Calculations on MoVSe4 in P-6m2 with DFT (r2SCAN) yield a magnetic moment per atom of 0.17 Bohr magnetons per atom.
Calculations on ordered Cd0.8Hg0.2Te in R3m, No. 160 with MACE-MPA-0 (machine-learned potential) (remark: without LO-TO splitting) yield an ω_max(Γ) of 150 1/cm.
With hybrid DFT (HSE06), we obtain for BaSrAgBi in F-43m, No. 216 a formation energy per atom of -0.73 eV atom⁻¹.
Calculations on Sr2Ca2Mg2AsP3 in Cm with DFT (PBEsol) yield an atomic volume of 24.5 Å³/atom.
Calculations on Pb2AlNbO6 in Fm-3m, No. 225 with DFT (PBEsol) yield a conduction-band effective mass of 0.56 m0.
Calculations on ordered In0.2Al0.8N in I-4m2, No. 119 with DFT (r2SCAN) yield a total (electronic + ionic) dielectric constant of 9.0.
Calculations on Ni5Pd in R32, No. 155 with DFT (r2SCAN) yield a lowest zone-center optical phonon frequency (negative if imaginary) of 58.10 1/cm.
Calculations on LaScSbTe in R3m, No. 160 (on the lattice of LaYSbTe) with DFT (r2SCAN) yield a mean nearest-neighbour distance of 3.097 angstrom and an average distance from the Sc site to its 6 nearest neighbors of 3.068 angstrom.
With HISS, we obtain for Ta3Ni in Pm-3n, No. 223 (remark: doubtful: the average over energy may be far from the value at the Fermi level itself, and can even change the other way) a density of electronic states g(E) within roughly 0.4 eV on either side of the Fermi level of 0.740 states/eV per atom.
Calculations on BeZn4Se3Te2 in Imm2, No. 44 (-0.5% uniaxial strain along [010]) with DFT (PBEsol) yield a lowest zone-center optical phonon frequency (negative if imaginary) of 44.64 1/cm.
Calculations on NaPbCl3 in Pm, No. 6 with mBJ (remark: doubtful) yield a conduction-band effective mass of 1.10 m0.
Calculations on LiTiCu4 in F-43m, No. 216 with PET-OMAD-S (machine-learned potential) (remark: without LO-TO splitting) yield an ω_max(Γ) of 371 1/cm.
With hybrid DFT (HSE06), we obtain for ScTiP2 in I41/amd a density of electronic states g(E) within roughly 0.2 eV on either side of the Fermi level of 0.375 states/eV per atom.
With DD-r2SCANH, we obtain for Cs2HgSiSe4 in I-4, No. 82 (on the lattice of Cs2HgGeSe4) a theoretical VBM–CBM gap of 2.80 eV.
With r2SCAN+D3(BJ)-ATM, we obtain for ordered BeZn0.5Cd0.5Se2 in Pm, No. 6 an ω_max(Γ) of the simulation cell of 532.6 1/cm and a mixing energy relative to BeZnSe2 and BeCdSe2 in the Pmn21 structure of 7.227 meV per atom.
Calculations on KYTe2 in R-3m, No. 166 with PET-OMAD-S (machine-learned potential) yield an isotropic shear modulus μ (Hill approximation) of 17.87 GPa, a Hill-averaged Young's modulus of 44.48 GPa, an ω_max(Γ) of the simulation cell of 182.6 1/cm, a Hill-averaged Poisson ratio of 0.244, a polycrystalline P-wave velocity of 3.369 km s⁻¹ and a transverse elastic wave velocity in the polycrystal of 1.959 km s⁻¹.
Calculations on La3AuGa2 in P4/mmm, No. 123 (-2.25% biaxial strain in the (001) plane) with PET-OMat-S (machine-learned potential) yield a strain-induced change in total energy of 5.051 meV per atom and an average of the two in-plane principal stresses (tension taken as positive) of -1.346 GPa.
With hybrid DFT (HSE06), we obtain for B3N2P in Imm2 (-0.5% biaxial strain in the (100) plane) a theoretical VBM–CBM gap of 1.71 eV.
With PBEsol+SOC, we obtain for Li3TaTe4 in P-43m, No. 215 (remark: doubtful) a directionally averaged hole effective mass (harmonic mean) of 1.195 m0.
Calculations on VTi2SiC4 in P3m1, No. 156 (-1.5% uniaxial strain along [11-20], other dimensions held) with PET-OMat-S (machine-learned potential) (remark: without LO-TO splitting) yield an ω_max(Γ) of 764 1/cm.
Calculations on Sc2Ni2Ge in Immm, No. 71 with hybrid DFT (HSE06) yield a lowest zone-center optical phonon frequency (negative if imaginary) of 120.2 1/cm.
With DFT (r2SCAN), we obtain for Ca2AuAs in Fm-3m, No. 225 a formation energy per atom of -1.10 eV atom⁻¹.
Calculations on Sb4Te4I3Cl in Cm with PBEsol+D3(BJ) yield a directionally averaged hole effective mass (harmonic mean) of 0.523 m0.
Calculations on Mn4TlAl in Cmmm with HSEsol yield a theoretical VBM–CBM gap of 0.00 eV.
With DFT (PBEsol), we obtain for Zr2WIn in P4/mmm (remark: without LO-TO splitting) an ω_max(Γ) of 221 1/cm.
With DFT (r2SCAN), we obtain for Ga4AlAs3N2 in C2, No. 5 (remark: doubtful) a direction-averaged optical dielectric constant of 9.766 and a zero-frequency electronic refractive index (directional average) of 3.125.
With DFT (r2SCAN), we obtain for AuCuF6 in R-3 a lowest zone-center optical phonon frequency (negative if imaginary) of 78.35 1/cm.
With SevenNet-l3i5 (machine-learned potential), we obtain for LaYSc2Sb2 in Imma, No. 74 a formation energy per atom of -0.89 eV atom⁻¹.
Calculations on Hf2InN in R3m, No. 160 with PET-OMat-S (machine-learned potential) yield a lowest zone-center optical phonon frequency (negative if imaginary) of 76.11 1/cm.
With DFT (LDA), we obtain for KCoTe2 in R3m, No. 160 a bulk elastic modulus of 50 GPa.
With DFT (LDA), we obtain for Ca2AuO2Br in R-3m a C33 of 126.0 GPa, a C44 of 21.42 GPa, a Hill-averaged Poisson ratio of 0.339, a polycrystalline P-wave velocity of 4.290 km s⁻¹, a transverse elastic wave velocity in the polycrystal of 2.116 km s⁻¹ and a Debye temperature from elastic constants of 266.5 K.
With DFT (PBEsol), we obtain for MgCd6Se6Te in R3m, No. 160 a formation energy per atom of -0.61 eV atom⁻¹.